Computed values

TiTa2Al2 in P4/mbm by DFT-PBEsol (remark: without LO-TO splitting) => highest Γ-point phonon frequency 476 cm-1